Computed values

Task: estimate the DFT-PBEsol result for BaGa₂S₂Te₂ (space group Cccm).
Answer: static dielectric constant κ 12.0

Task: estimate the TM result for V₂W (space group P-3m1).
Answer: mean density of states in a window of roughly ±0.4 eV centred on EF 1.186 states/eV per atom

Q: What does DFT-PBEsol give for Sr₂PdCu (space group R3m) (-2% equibiaxial strain in (11-20))?
A: The frequency of the lowest Γ-point optical mode (negative values denote imaginary frequencies) is 74.82 cm^-1.

Q: What does r2SCAN+rVV10 give for TiS (space group P63/mmc) (-2.4% uniaxial strain along [1-100])?
A: The mean density of states in a window of roughly ±0.2 eV centred on EF is 0.519 states/eV per atom, the Fermi-surface average of vF is 2.804 10⁵ m/s, the E_strain is 3.896 meV per atom and the σ_uniaxial (tensile > 0) is -3.955 GPa.

Q: What does hybrid DFT (HSE06) give for Si₆Ge₅C (space group P31m)?
A: The theoretical density is 3.966 g/cm³, the mean nearest-neighbor separation is 2.185 Å, the unit-cell edge length a is 6.509 Å, the cell length c is 6.204 Å, the average nearest-neighbor distance around C (CN = 4) is 1.945 Å and the average nearest-neighbor distance around Ge (CN = 4) is 2.398 Å.

Q: What does DFT-PBEsol give for CaZn₃Al (space group I4mm) (constrained to the SrZn₃Al lattice)?
A: The ρ0λ along c is 10.69 10⁻¹⁶ Ω m².

Q: What does hybrid DFT (HSE06) give for BaMg₂As₂ (space group I4/mmm)?
A: The calculated energy gap is 1.13 eV.

Task: estimate the HISS result for Sc₂Mn₂RuSn (space group C2/m) (remark: doubtful: it includes the strain energy of another functional's geometry).
Answer: Sc₂Ru₃Sn–Sc₂Mn₃Sn mixing energy (P-3m1 endmembers as reference) -0.977 meV per atom